DFT results

near-interfacial C atom occupying one Si site in a stack of SiO2 on the polar planes of 4H-SiC, 5.8 Å into the 4H-SiC from its (0001) silicon-face interface with SiO2 (interface 1)
functional: HSE
remark: one site in one model; shallow levels aren't counted
stable charge across the gap of 4H-SiC: 0.00 e